r2SCAN gives CrVF4 [C2/m] an E_f of -2.86 eV atom⁻¹.

r2SCAN gives Al2 O7 Ti2 [C2/m] an E_f of -3.26 eV atom⁻¹.

In experiments on Fe2 O3 (R-3c), the formation enthalpy is -824.2 kJ/mol. r2SCAN+U predicts that Fe2 O3 [P3̄1c] has an E_f of -1.63 eV atom⁻¹.

r2SCAN gives ScZr2Ge2 [P4/mbm] an E_f of -0.87 eV atom⁻¹.